Computed values

Q: What does r2SCAN meta-GGA give for monoclinic B1 Ca2 Cl1 O3 (space group P2₁/c)?
A: The highest polar LO phonon frequency is 1353 cm-1.